Calculated properties

- amorphous In-Zn mixed oxide with a molar In-to-Zn ratio of 1:2, Zn atom (bonded to 4 O; 3.62 Å from the defect) at an O vacancy holding two H (charge +2; as one H on metal and a hydroxyl; the missing O was bonded to 2 In and 1 Zn; nearest metals Zn at 1.9 Å, In at 2.0 Å, In at 2.0 Å, In at 3.2 Å and Zn at 3.9 Å): LAK on r2SCAN geometries (remark: such values missed their lab check; a learned potential made the glass) ⁶⁷Zn quadrupolar coupling constant C_Q 18.1 MHz
- amorphous Ga-Zn mixed oxide with a molar Ga-to-Zn ratio of 1:5, Zn atom (bonded to 4 O; 2.63 Å from the defect) at an O vacancy with one H 2.3 Å away (charge -1; as H on metal; the missing O was bonded to 1 Ga and 3 Zn; the metals nearest to the vacant site are Zn at 1.3 Å, Ga at 1.5 Å, Zn at 2.0 Å, Zn at 2.4 Å and Zn at 3.5 Å): HSE06 on r2SCAN geometries (remark: such values missed their lab check; a learned potential made the glass; metals trap two of the electrons, and in HSE06 such forms are almost never as stable as charge +1; the sign means little, as η is near 1) ⁶⁷Zn quadrupolar coupling constant C_Q -17.6 MHz
- amorphous Ga-Zn mixed oxide with a molar Ga-to-Zn ratio of 2:1, Zn atom (bonded to 4 O; to 5 O without the defect; 2.41 Å from the defect) at an O vacancy (charge +2; the missing O was bonded to 2 Ga and 2 Zn; nearest metals Ga at 2.1 Å, Ga at 2.3 Å, Zn at 2.4 Å, Zn at 2.7 Å and Ga at 3.6 Å): LAK on r2SCAN geometries (remark: such values missed their lab check; a learned potential made the glass) ⁶⁷Zn quadrupolar coupling constant C_Q -23.5 MHz
- amorphous In-Zn oxide (In:Zn = 1:5), Zn atom (bonded to 5 O; 2.36 Å from the defect) at an O vacancy holding two H (charge +2; as one H on metal and a hydroxyl; the missing O was bonded to 2 In and 2 Zn; nearest metals Zn at 1.8 Å, In at 2.4 Å, In at 2.4 Å, Zn at 2.8 Å and Zn at 3.6 Å): r2SCAN meta-GGA (remark: such values missed their lab check; a learned potential made the glass) ⁶⁷Zn quadrupolar coupling constant C_Q 8.8 MHz, electric field gradient asymmetry parameter 0.17
- amorphous In-Zn mixed oxide with a molar In-to-Zn ratio of 1:3, Zn atom (bonded to 4 O at 1.89 to 2.07 Å), defect-free, quenched sample 7: LAK on r2SCAN geometries (remark: such values missed their lab check; a learned potential made the glass) ⁶⁷Zn quadrupolar coupling constant C_Q -21.7 MHz
- a-InGaZnO (In:Ga:Zn = 1:1:2), Zn atom (neighbours O at 1.90, 2.01 and 2.07 Å; H at 1.68 Å; nearest metal Zn at 2.63 Å; 1.68 Å from the defect) at interstitial H (charge -1; as H on metal; nearest metals Zn at 1.7 Å, Zn at 1.8 Å, Zn at 2.8 Å, Zn at 3.0 Å and In at 3.0 Å): LAK on r2SCAN geometries (remark: such values missed their lab check; a learned potential made the glass; usually not the lowest form at this charge; the sign means little, as η is near 1) ⁶⁷Zn quadrupolar coupling constant C_Q 24.9 MHz, electric field gradient asymmetry parameter 0.98
- amorphous In-Ga-Zn oxide (In:Ga:Zn = 2:3:1), Zn atom (bonded to 5 O; 3.81 Å from the defect) at interstitial H (charge -1; as H on metal; nearest metals Zn at 1.6 Å, Zn at 1.8 Å, In at 2.6 Å, Ga at 3.1 Å and Ga at 3.4 Å): HSE06 on r2SCAN geometries (remark: such values missed their lab check; a learned potential made the glass; usually not the lowest form at this charge; includes a lasting rearrangement of the glass) ⁶⁷Zn quadrupolar coupling constant C_Q -16.6 MHz
- amorphous In-Ga-Zn oxide (In:Ga:Zn = 1:2:1), Zn atom (bonded to 4 O and 1 H; to 4 O without the defect; 2.09 Å from the defect) at interstitial H (charge -1; as H on metal; nearest metals Ga at 1.6 Å, Zn at 2.1 Å, In at 2.8 Å, Zn at 3.0 Å and Zn at 3.2 Å): LAK on r2SCAN geometries (remark: such values missed their lab check; a learned potential made the glass; usually not the lowest form at this charge) ⁶⁷Zn quadrupolar coupling constant C_Q 18.6 MHz
- a-InGaZnO (In:Ga:Zn = 2:1:3), Zn atom (bonded to 4 O at 1.86 to 2.05 Å), defect-free, quenched sample 4: r2SCAN with semicore states (remark: such values missed their lab check; a learned potential made the glass) ⁶⁷Zn quadrupolar coupling constant C_Q 27.0 MHz
- amorphous Ga-Zn mixed oxide with a molar Ga-to-Zn ratio of 1:1, Zn atom (bonded to 4 O; 3.70 Å from the defect) at an O vacancy (charge 0; the missing O was bonded to 2 Ga and 1 Zn; nearest metals Zn at 1.5 Å, Ga at 1.6 Å, Ga at 2.5 Å, Zn at 3.0 Å and Ga at 3.3 Å): r2SCAN meta-GGA (remark: such values missed their lab check; a learned potential made the glass) ⁶⁷Zn quadrupolar coupling constant C_Q 19.3 MHz, electric field gradient asymmetry parameter 0.44
- amorphous InGaZnO4 (cooled at 3 K/ps), Zn atom (bonded to 4 O; 2.66 Å from the defect) at an O vacancy (charge +2; the missing O was bonded to 1 In, 1 Ga and 1 Zn; nearest metals In at 2.1 Å, Ga at 2.4 Å, Zn at 2.7 Å, Ga at 3.6 Å and Ga at 3.7 Å): HSE06 on r2SCAN geometries (remark: such values missed their lab check; a learned potential made the glass; includes a lasting rearrangement of the glass) ⁶⁷Zn quadrupolar coupling constant C_Q 37.4 MHz
- a-InGaZnO (In:Ga:Zn = 5:1:6), Zn atom (bonded to 4 O; 2.75 Å from the defect) at an O vacancy holding two H (charge +2; as one H on metal and a hydroxyl; the missing O was bonded to 2 In and 1 Ga; nearest metals Ga at 1.8 Å, In at 2.3 Å, In at 2.4 Å, Zn at 3.4 Å and Zn at 3.7 Å): r2SCAN meta-GGA (remark: such values missed their lab check; a learned potential made the glass; the sign means little, as η is near 1) ⁶⁷Zn quadrupolar coupling constant C_Q 18.1 MHz, electric field gradient asymmetry parameter 0.91